First-principles data

Task: estimate the r2SCAN on HSE06 geometries result for a pair made of a calcium dopant on an aluminum site and hydrogen at an interstitial site in AlN (aluminium nitride) (charge +1, spin 1/2, about C1 symmetry, nucleus: Al with 4 N at 1.85 to 1.94 Å, 1.94 Å from the atom with the most spin) (remark: the isotropic part lacks core polarization).
Answer: ²⁷Al Fermi contact coupling A$_{iso}$ -21.8 MHz and b(²⁷Al) = (A$_{∥}$ − A$_{iso}$)/2 0.82 MHz

Task: estimate the HSE06 result for self-trapped holes (a peroxide at charge +2) in amorphous Ga-Zn oxide (Ga:Zn = 1:5) (residing within a few Å of oxygen at the upper edge of the valence band, initially bound to gallium at 1.89 Å and to zinc at 2.02, 2.08 and 2.16 Å) (remark: a learned potential made the glass; not checked against measurements, and a related check on crystals missed; one site in one model).
Answer: transition level (2+/0) below E$_{c}$ 1.51 eV and transition level (2+/0) above E$_{v}$ 1.05 eV

Q: What does HSE06 give for a pair made of a lanthanum dopant on a hafnium site and a phosphorus dopant on a silicon site in zircon-type hafnium(IV) silicate (charge +1, spin 1/2, about C2v symmetry, nucleus: O with 1 Si at 1.62 Å, 1 Hf at 2.15 Å and 1 La at 2.43 Å, with the most spin, mean of 2 alike)?
A: The ¹⁷O A-tensor eigenvalue of smallest magnitude is 15.1 MHz, the ¹⁷O A-tensor eigenvalue of intermediate magnitude is 15.7 MHz, the ¹⁷O HFC principal value A$_{ii}$ (greatest in magnitude) is -69.5 MHz and the A$_{iso}$^core(¹⁷O) is 24.1 MHz.

Task: estimate the PBEsol on rescaled r2SCAN geometries result for cleavage along a (111) plane doped with Zr at Ir sites in Ir (iridium) [#225] (3.91 Zr atoms/nm² (1 per 4 primitive surface cells), charge-neutral supercell, cleaved between atomic layers 2.22 Å apart) (remark: not checked against measurements).
Answer: change in the work of rigid separation from the pure host value, per zirconium atom -0.04 eV, maximum traction under rigid separation (estimated at the r2SCAN peak-traction opening) 41.9 GPa and relative change in cohesive strength vs. the pure crystal (estimated at the r2SCAN peak-stress separation) -6.3 %

Task: estimate the r2SCAN+rVV10//rev-vdW-DF2 result for CH$_{2}$OH adsorbed on Ru(0001) with a precoverage of 5.9 C$_{2}$H$_{5}$ nm⁻² (simulation cell of 1.02 nm² in the surface plane) (remark: the same calculation in rev-vdW-DF2 missed its lab check on clean surfaces).
Answer: formation energy (gas-phase references: CH$_{4}$, H$_{2}$O, H$_{2}$) 1.68 eV and change in adsorbate binding energy from the clean surface (positive = weakened, negative = strengthened) 0.94 eV

Q: What does r²SCAN give for a pair made of a silicon dopant on a hafnium site and a tungsten dopant on a hafnium site in monoclinic hafnium dioxide [#14] (total magnetization (μB): 1 for q = +1, 2 for q = 0, metastable minimum for q = 0) (remark: the host also self-traps holes; such barriers missed their lab check, and real ones can be far lower)?
A: The classical thermal barrier for hole capture from the 1D configuration-coordinate model, starting charge state 0 is 1.92 eV and the Marcus barrier for hole capture in charge state 0 is 1.66 eV.

Q: What does LC-ωPBE-D3(BJ)/SMD//B3LYP-D4 give for the cleavage of the Ge–Si bond by aqueous NH$_{2}$O⁻ in the GeH(OH)$_{2}$-SiH$_{3}$ cluster model of SiGe (associative attack at 1 molar etchant, with 3 more water molecules included explicitly) (remark: this method missed its lab check; ωB97M-V's barriers for Ge and SiGe are far above those from measured etch rates)?
A: The ΔG‡ at 25 °C (maximum rise in G from the reactants or any prior minimum) is 102.1 kJ/mol and the log10(k$_{Eyring}$/s⁻¹) per bond at 25 °C with 1 mol/L etchant is -5.1.

Q: What does r2SCAN ΔSCF give for an O atom (neighbours Zn at 1.90 Å (which has 4 O), Zn at 1.92 Å (4 O), Zn at 2.00 Å (3 O), Zn at 2.00 Å (4 O); 2.61 Å from the defect) at an O vacancy (charge 0; the missing O was bonded to 4 Zn; nearest metals Zn at 1.6 Å, Zn at 1.7 Å, Zn at 1.8 Å, Zn at 2.5 Å and In at 3.0 Å) in amorphous In-Zn mixed oxide with a molar In-to-Zn ratio of 1:5 (remark: not checked against measurements; a learned potential made the glass; it may ionize in a larger cell)?
A: The O 1s binding energy relative to the average for oxygen in the defect-free film is 0.16 eV.